Calculated properties

## Mg₃ZnS₄ in P4̄3m, #215
HSE results
calculated band gap: 4.10 eV